Simulation summary

Formula, System, Theory, Remark, Result
polar Pca2₁ ZrO₂ with cation-site fractions of 6.25% Ca and 6.25% Mo, "unstressed, one Zr₂₈Ca₂Mo₂O₆₄ special quasi-random structure, single-domain, long axis labelled 1, positive 3 along the polarization relative to the fluorite parent phase", r²SCAN, not checked against measurements, "piezoelectric constant d33,f of a clamped film (along c) -6.85 pm/V"
the second intermediate in the aqueous cleavage of the Si-H bond of SiH(NH2)2-H (a cluster model of hydrogen-rich nitride or polysilazane) by F⁻, "3 further explicit waters, etchant at 1 mol/L, associative path; at this point: adduct", B3LYP-D4/C-PCM, -, Si-H distance (bond to the leaving group) 1.521 Å